manganese(II) chloride (MnCl2) in P-3m1, #164 by LDA (remark: not the ground state) → largest local spin magnetic moment μ_spin 4.448 μ_B, structural energy difference relative to the R-3m form -1.04 meV/atom
thallium cobalt iron fluoride (Tl2CoFeF7) in Imma, #74 by r²SCAN → largest local spin magnetic moment μ_spin 4.250 μ_B